r²SCANh predicts that Al24Ga7AsN32 (Cm, #8) has a formation energy of -1.33 eV/atom.
HSE06 predicts that TiSnO4 (P2/c) has a formation energy of -2.42 eV/atom.
r²SCAN+rVV10 gives the rubidium bismuth bromide RbBi2Br7 (P-1, #2) a formation energy of -1.07 eV/atom.
r²SCAN predicts that Sr4FeO6 (C2/c) has a formation energy of -2.62 eV/atom.
r²SCAN+rVV10 gives NaBC (P6_3/mmc, #194) a formation energy of -0.13 eV/atom.
r²SCAN+rVV10 predicts that BaIn2 intermetallic (Imma, #74) has a formation energy of -0.66 eV/atom.
r²SCAN+U predicts that CuTaO3 (C2/m) has a formation energy of -2.38 eV/atom.
r²SCAN predicts that the scandium oxide Sc20O19 (I4/m, #87) has a formation energy of -3.05 eV/atom.
HSE06 gives the zinc beryllium oxide Zn3BeO4 (I-42m, #121) a formation energy of -1.82 eV/atom.
HSEsol gives Bi11In20GaSe48 (F222) a formation energy of -0.46 eV/atom.
r²SCAN predicts that barium sulfate (Pnma, #62) has a formation energy of -2.45 eV/atom. In experiments on BaSO4 (Pnma), the formation enthalpy is -1473.2 kJ/mol (298 K).
rev-vdW-DF2 predicts that the tantalum sulfide TaS5 (Cmcm, #63) has a formation energy of -0.48 eV/atom.
r²SCAN gives SrPdAl6 intermetallic (P4/mmm, #123) a formation energy of -0.42 eV/atom.
r²SCAN predicts that Chevrel-phase Mo3S4 has a formation energy of -0.79 eV/atom.
HSEsol predicts that PbCd7Be8Ge16P32 (I-4, #82) has a formation energy of -0.16 eV/atom.
r²SCAN+rVV10 predicts that BGGSe (P1, #1) has a formation energy of -0.99 eV/atom.
r²SCAN+rVV10 gives the tin selenide Sn5Se6 (R-3m, #166) a formation energy of -0.43 eV/atom.
r²SCAN predicts that the potassium palladium antimonide KPd2Sb (Pnma, #62) has a formation energy of -0.42 eV/atom.
HSE06 gives BeZnGe2As4 (I-42m) a formation energy of -0.22 eV/atom.
r²SCAN gives the barium molybdenum nitride Ba3MoN4 (Pbca, #61) a formation energy of -1.08 eV/atom.
r²SCAN+U gives manganese(III) metaphosphate (Cc, #9) a formation energy of -2.34 eV/atom.
r²SCAN+rVV10 predicts that stannite-type copper zinc silicon sulfide has a formation energy of -0.68 eV/atom.
r²SCAN gives Cs2Bi4Se7 (P21/m) a formation energy of -0.75 eV/atom.
HSE06 gives the calcium lanthanum oxide Ca2La2O5 (Cmce, #64) a formation energy of -3.14 eV/atom.